Crystal & Space group & Functional & Bulk modulus [GPa] \\
\hline
ordered In0.5Ga0.5Te & P-6m2, no. 187 & MACE-MPA-0+D3(BJ) (machine-learned potential) & 22 \\